Computed values

Crystal & Space group & System & Theory & Mean outward shift of the defect site's first shell of neighbours [Å] & Largest shift of a host atom [Å] \\
\hline
TiFeLiO$_{4}$ & C2 & neutral O vacancy (VO) (site 3 of 4), simulation box of 28 atoms & PBE & 0.030 & 2.221 \\
demicheleite-(I) (bismuth sulfoiodide) & - & neutral I vacancy (VI), simulation box of 24 atoms & r2SCAN & -0.095 & 0.177 \\